DFT results

Calculations on the gas-phase reaction Y(iPr-amd)3 + H2O → Y(OH)(iPr-amd)2 + HiPr-amd (iPr-amd: N,N'-diisopropylacetamidinato) with transition-state theory on ωB97M(2)//PBE0-D3(BJ) (remark: not checked against measurements; the saddle lies below the separated products; the reactants first form a complex; the barrier from the reactants' complex may be much higher) yield a log10(k′/s⁻¹), with k′ the pseudo-first-order rate constant at 100 Pa co-reactant and 200 °C of 5.1, a log10(k′/s⁻¹), with k′ the pseudo-first-order rate constant at 100 Pa co-reactant and 300 °C of 5.3 and a log10(k′/s⁻¹), with k′ the pseudo-first-order rate constant at 100 Pa co-reactant and 400 °C of 4.7.
With transition-state theory on CCSD(T)//PBE0-D3(BJ), we obtain for the gas-phase reaction Zr(OEt)4 + HF → ZrF(OEt)3 + EtOH (remark: not checked against measurements; the saddle lies below the separated products; the reactants first form a complex; the barrier from the reactants' complex may be much higher) a log10(k′/s⁻¹), with k′ the pseudo-first-order rate constant at 100 Pa co-reactant and 200 °C of 6.8, a log10(k′/s⁻¹), with k′ the pseudo-first-order rate constant at 100 Pa co-reactant and 300 °C of 6.0 and a log10(k′/s⁻¹), with k′ the pseudo-first-order rate constant at 100 Pa co-reactant and 400 °C of 5.5.
Calculations on the gas-phase reaction WCl5 + H2 → WHCl4 + HCl with transition-state theory on ωB97M-V//PBE0-D3(BJ) (remark: not checked against measurements; spin-orbit coupling is treated only roughly) yield a log10(k′/s⁻¹), with k′ the pseudo-first-order rate constant at 100 Pa co-reactant and 200 °C of -8.1, a log10(k′/s⁻¹), with k′ the pseudo-first-order rate constant at 100 Pa co-reactant and 300 °C of -6.0 and a log10(k′/s⁻¹), with k′ the pseudo-first-order rate constant at 100 Pa co-reactant and 400 °C of -4.5.
Calculations on the gas-phase reaction SiH2(NMe2)2 + NH3 → SiH2(NH2)(NMe2) + HNMe2 with transition-state theory on PBE0-D3(BJ) (remark: not checked against measurements; the barrier from the reactants' complex may be much higher) yield a log10(k′/s⁻¹), with k′ the pseudo-first-order rate constant at 100 Pa co-reactant and 200 °C of -8.9, a log10(k′/s⁻¹), with k′ the pseudo-first-order rate constant at 100 Pa co-reactant and 300 °C of -7.0 and a log10(k′/s⁻¹), with k′ the pseudo-first-order rate constant at 100 Pa co-reactant and 400 °C of -5.7.
With transition-state theory on CCSD(T)//PBE0-D3(BJ), we obtain for the gas-phase reaction ZrI4 + NH3 → ZrI3(NH2) + HI (remark: not checked against measurements; the barrier from the reactants' complex may be much higher) a log10(k′/s⁻¹), with k′ the pseudo-first-order rate constant at 100 Pa co-reactant and 200 °C of -5.4, a log10(k′/s⁻¹), with k′ the pseudo-first-order rate constant at 100 Pa co-reactant and 300 °C of -3.8 and a log10(k′/s⁻¹), with k′ the pseudo-first-order rate constant at 100 Pa co-reactant and 400 °C of -2.7.
Calculations on the gas-phase reaction Hf(NEtMe)4 + H2O → Hf(NEtMe)3(OH) + HNEtMe with transition-state theory on r2SCAN-D4//PBE0-D3(BJ) (remark: not checked against measurements; the reactants first form a complex; the barrier from the reactants' complex may be much higher) yield a log10(k′/s⁻¹), with k′ the pseudo-first-order rate constant at 100 Pa co-reactant and 200 °C of 4.5, a log10(k′/s⁻¹), with k′ the pseudo-first-order rate constant at 100 Pa co-reactant and 300 °C of 4.0 and a log10(k′/s⁻¹), with k′ the pseudo-first-order rate constant at 100 Pa co-reactant and 400 °C of 3.8.
Calculations on the gas-phase reaction Rh(Me-amd)(C2H4)2 + H2 → RhH(C2H4)2 + HMe-amd (Me-amd: N,N'-dimethylacetamidinato) with transition-state theory on r2SCAN-D4//PBE0-D3(BJ) (remark: not checked against measurements; the saddle lies below the separated products; oxidative addition wasn't searched) yield a log10(k′/s⁻¹), with k′ the pseudo-first-order rate constant at 100 Pa co-reactant and 200 °C of -3.9, a log10(k′/s⁻¹), with k′ the pseudo-first-order rate constant at 100 Pa co-reactant and 300 °C of -2.7 and a log10(k′/s⁻¹), with k′ the pseudo-first-order rate constant at 100 Pa co-reactant and 400 °C of -1.9.
With transition-state theory on ωB97M-V//PBE0-D3(BJ), we obtain for the gas-phase reaction SiMe2(NMe2)2 + NH3 → SiMe2(NH2)(NMe2) + HNMe2 (remark: not checked against measurements; the barrier from the reactants' complex may be much higher) a log10(k′/s⁻¹), with k′ the pseudo-first-order rate constant at 100 Pa co-reactant and 200 °C of -13.7, a log10(k′/s⁻¹), with k′ the pseudo-first-order rate constant at 100 Pa co-reactant and 300 °C of -10.9 and a log10(k′/s⁻¹), with k′ the pseudo-first-order rate constant at 100 Pa co-reactant and 400 °C of -9.0.
With transition-state theory on ωB97M-V//PBE0-D3(BJ), we obtain for the gas-phase reaction BH3 + H2S → BH2(SH) + H2 (remark: not checked against measurements; the barrier from the reactants' complex may be much higher) a log10(k′/s⁻¹), with k′ the pseudo-first-order rate constant at 100 Pa co-reactant and 200 °C of 1.4, a log10(k′/s⁻¹), with k′ the pseudo-first-order rate constant at 100 Pa co-reactant and 300 °C of 1.7 and a log10(k′/s⁻¹), with k′ the pseudo-first-order rate constant at 100 Pa co-reactant and 400 °C of 2.0.
Calculations on the gas-phase reaction TiCp(NMe2)3 + SiH4 → TiCpH(NMe2)2 + SiH3(NMe2) with transition-state theory on PBE0-D3(BJ) (remark: not checked against measurements; a lower saddle may have been missed) yield a log10(k′/s⁻¹), with k′ the pseudo-first-order rate constant at 100 Pa co-reactant and 200 °C of -7.7, a log10(k′/s⁻¹), with k′ the pseudo-first-order rate constant at 100 Pa co-reactant and 300 °C of -6.1 and a log10(k′/s⁻¹), with k′ the pseudo-first-order rate constant at 100 Pa co-reactant and 400 °C of -5.0.
With transition-state theory on r2SCAN-D4//PBE0-D3(BJ), we obtain for the gas-phase reaction SnF4 + H2S → SnF3(SH) + HF (remark: not checked against measurements; the barrier from the reactants' complex may be much higher) a log10(k′/s⁻¹), with k′ the pseudo-first-order rate constant at 100 Pa co-reactant and 200 °C of 4.0, a log10(k′/s⁻¹), with k′ the pseudo-first-order rate constant at 100 Pa co-reactant and 300 °C of 3.8 and a log10(k′/s⁻¹), with k′ the pseudo-first-order rate constant at 100 Pa co-reactant and 400 °C of 3.7.
With transition-state theory on PBE0-D3(BJ), we obtain for the gas-phase reaction WCl6 + NH3 → WCl5(NH2) + HCl (remark: not checked against measurements; the barrier from the reactants' complex may be much higher) a log10(k′/s⁻¹), with k′ the pseudo-first-order rate constant at 100 Pa co-reactant and 200 °C of -4.8, a log10(k′/s⁻¹), with k′ the pseudo-first-order rate constant at 100 Pa co-reactant and 300 °C of -3.5 and a log10(k′/s⁻¹), with k′ the pseudo-first-order rate constant at 100 Pa co-reactant and 400 °C of -2.5.
Calculations on the gas-phase reaction Ni(acac)2 + H2 → NiH(acac) + Hacac (acac: acetylacetonato) with transition-state theory on ωB97M-V//PBE0-D3(BJ) (remark: not checked against measurements; the saddle lies below the separated products; unsure, as CCSD(T) disagrees; spin-contaminated; a ground state's spin is unsure; the products need a change of spin; oxidative addition wasn't searched) yield a log10(k′/s⁻¹), with k′ the pseudo-first-order rate constant at 100 Pa co-reactant and 200 °C of -9.7, a log10(k′/s⁻¹), with k′ the pseudo-first-order rate constant at 100 Pa co-reactant and 300 °C of -7.2 and a log10(k′/s⁻¹), with k′ the pseudo-first-order rate constant at 100 Pa co-reactant and 400 °C of -5.4.
Calculations on the gas-phase reaction Ge(OMe)4 + HF → GeF(OMe)3 + MeOH with transition-state theory on ωB97M(2)//PBE0-D3(BJ) (remark: not checked against measurements; the barrier from the reactants' complex may be much higher) yield a log10(k′/s⁻¹), with k′ the pseudo-first-order rate constant at 100 Pa co-reactant and 200 °C of -0.5, a log10(k′/s⁻¹), with k′ the pseudo-first-order rate constant at 100 Pa co-reactant and 300 °C of 0.0 and a log10(k′/s⁻¹), with k′ the pseudo-first-order rate constant at 100 Pa co-reactant and 400 °C of 0.4.
Calculations on the gas-phase reaction Bi(NMe2)3 + NH3 → Bi(NH2)(NMe2)2 + HNMe2 with transition-state theory on ωB97M-V//PBE0-D3(BJ) (remark: not checked against measurements; the barrier from the reactants' complex may be much higher) yield a log10(k′/s⁻¹), with k′ the pseudo-first-order rate constant at 100 Pa co-reactant and 200 °C of -4.2, a log10(k′/s⁻¹), with k′ the pseudo-first-order rate constant at 100 Pa co-reactant and 300 °C of -3.0 and a log10(k′/s⁻¹), with k′ the pseudo-first-order rate constant at 100 Pa co-reactant and 400 °C of -2.1.
Calculations on the gas-phase reaction WO2I2 + SiH4 → WO2HI + SiH3I with transition-state theory on ωB97M-V//PBE0-D3(BJ) (remark: not checked against measurements) yield a log10(k′/s⁻¹), with k′ the pseudo-first-order rate constant at 100 Pa co-reactant and 200 °C of -9.7, a log10(k′/s⁻¹), with k′ the pseudo-first-order rate constant at 100 Pa co-reactant and 300 °C of -7.5 and a log10(k′/s⁻¹), with k′ the pseudo-first-order rate constant at 100 Pa co-reactant and 400 °C of -6.0.
With transition-state theory on ωB97M-V, we obtain for the gas-phase reaction TiCp2Me2 + H2 → TiCp2HMe + CH4 (remark: not checked against measurements) a log10(k′/s⁻¹), with k′ the pseudo-first-order rate constant at 100 Pa co-reactant and 200 °C of -8.0, a log10(k′/s⁻¹), with k′ the pseudo-first-order rate constant at 100 Pa co-reactant and 300 °C of -6.0 and a log10(k′/s⁻¹), with k′ the pseudo-first-order rate constant at 100 Pa co-reactant and 400 °C of -4.7.
With transition-state theory on CCSD(T)//PBE0-D3(BJ), we obtain for the gas-phase reaction TaEt5 + H2O → TaEt4(OH) + C2H6 (remark: not checked against measurements; the barrier from the reactants' complex may be much higher) a log10(k′/s⁻¹), with k′ the pseudo-first-order rate constant at 100 Pa co-reactant and 200 °C of 0.0, a log10(k′/s⁻¹), with k′ the pseudo-first-order rate constant at 100 Pa co-reactant and 300 °C of 0.4 and a log10(k′/s⁻¹), with k′ the pseudo-first-order rate constant at 100 Pa co-reactant and 400 °C of 0.7.
With transition-state theory on CCSD(T)//PBE0-D3(BJ), we obtain for the gas-phase reaction Al(NMe2)3 + H2S → Al(NMe2)2(SH) + HNMe2 (remark: not checked against measurements; the reactants first form a complex; the barrier from the reactants' complex may be much higher) a log10(k′/s⁻¹), with k′ the pseudo-first-order rate constant at 100 Pa co-reactant and 200 °C of 3.1, a log10(k′/s⁻¹), with k′ the pseudo-first-order rate constant at 100 Pa co-reactant and 300 °C of 3.0 and a log10(k′/s⁻¹), with k′ the pseudo-first-order rate constant at 100 Pa co-reactant and 400 °C of 3.0.
Calculations on the gas-phase reaction Si(nPr)(OMe)3 + HF → SiF(OMe)3 + C3H8 with transition-state theory on r2SCAN-D4//PBE0-D3(BJ) (remark: not checked against measurements; the barrier from the reactants' complex may be much higher) yield a log10(k′/s⁻¹), with k′ the pseudo-first-order rate constant at 100 Pa co-reactant and 200 °C of -10.7, a log10(k′/s⁻¹), with k′ the pseudo-first-order rate constant at 100 Pa co-reactant and 300 °C of -8.4 and a log10(k′/s⁻¹), with k′ the pseudo-first-order rate constant at 100 Pa co-reactant and 400 °C of -6.8.
With transition-state theory on CCSD(T)//PBE0-D3(BJ), we obtain for the gas-phase reaction SiMe4 + HF → SiMe3F + CH4 (remark: not checked against measurements; the barrier from the reactants' complex may be much higher) a log10(k′/s⁻¹), with k′ the pseudo-first-order rate constant at 100 Pa co-reactant and 200 °C of -14.1, a log10(k′/s⁻¹), with k′ the pseudo-first-order rate constant at 100 Pa co-reactant and 300 °C of -11.1 and a log10(k′/s⁻¹), with k′ the pseudo-first-order rate constant at 100 Pa co-reactant and 400 °C of -9.0.
With transition-state theory on ωB97M-V//PBE0-D3(BJ), we obtain for the gas-phase reaction Zr(OMe)4 + H2O → Zr(OH)(OMe)3 + MeOH (remark: not checked against measurements; the saddle lies below the separated products; the reactants first form a complex; the barrier from the reactants' complex may be much higher) a log10(k′/s⁻¹), with k′ the pseudo-first-order rate constant at 100 Pa co-reactant and 200 °C of 3.5, a log10(k′/s⁻¹), with k′ the pseudo-first-order rate constant at 100 Pa co-reactant and 300 °C of 3.5 and a log10(k′/s⁻¹), with k′ the pseudo-first-order rate constant at 100 Pa co-reactant and 400 °C of 3.5.
With transition-state theory on ωB97M(2)//PBE0-D3(BJ), we obtain for the gas-phase reaction Ti(NMe2)4 + H2 → TiH(NMe2)3 + HNMe2 (remark: not checked against measurements) a log10(k′/s⁻¹), with k′ the pseudo-first-order rate constant at 100 Pa co-reactant and 200 °C of -9.2, a log10(k′/s⁻¹), with k′ the pseudo-first-order rate constant at 100 Pa co-reactant and 300 °C of -7.0 and a log10(k′/s⁻¹), with k′ the pseudo-first-order rate constant at 100 Pa co-reactant and 400 °C of -5.4.
Calculations on the gas-phase reaction TiBr4 + HF → TiFBr3 + HBr with transition-state theory on r2SCAN-D4//PBE0-D3(BJ) (remark: not checked against measurements; the barrier from the reactants' complex may be much higher) yield a log10(k′/s⁻¹), with k′ the pseudo-first-order rate constant at 100 Pa co-reactant and 200 °C of 1.2, a log10(k′/s⁻¹), with k′ the pseudo-first-order rate constant at 100 Pa co-reactant and 300 °C of 1.6 and a log10(k′/s⁻¹), with k′ the pseudo-first-order rate constant at 100 Pa co-reactant and 400 °C of 2.0.